Simulation summary

compound & symmetry & case & functional & remark & defect formation energy [eV] \\
\hline
GaB$_{2}$P$_{3}$ & #156 & neutral phosphorus vacancy defect (Vac$_{P}$) (site 5 of 6), 48-atom supercell, elemental reference states & DFT (r2SCAN) & - & 3.45 \\
In7GaP5As3 & P3m1 & neutral In vacancy (site 1 of 7), 48-atom cell, from the pure elements & DFT (PBEsol) & - & 3.68 \\
KCuS & P63/mmc & neutral Cu-on-S antisite, 24-atom cell, from the pure elements & hybrid DFT (HSE06) & doubtful: it includes the strain energy of another functional's geometry & 4.72 \\
CaPt$_{2}$In$_{7}$ & #139 & neutral indium vacancy defect (Vac$_{In}$) (5-fold site), 30-atom supercell, elemental reference states & DFT (r2SCAN) & - & 1.25 \\
Ta$_{5}$CN$_{4}$ & #187 & neutral tantalum vacancy defect (Vac$_{Ta}$) (site 1 of 3), 40-atom supercell, elemental reference states & DFT (r2SCAN) & - & 3.97 \\
Pt$_{5}$GaAs & #123 & neutral platinum on the arsenic site (Pt$_{As}$), 28-atom supercell, elemental reference states & r2SCAN+D3(BJ)-ATM & - & 2.10 \\
Si$_{5}$Ge$_{2}$Sn$_{3}$ & #44 & neutral germanium vacancy defect (Vac$_{Ge}$) (next to 4 Sn), 30-atom supercell, elemental reference states & r2SCAN+rVV10 & - & 1.43 \\
Na$_{4}$TiO$_{4}$ & #2 & neutral oxygen interstitial (O$_{i}$), 36-atom supercell, elemental reference states & DFT-LDA & doubtful: it includes the strain energy of another functional's geometry & -0.15 \\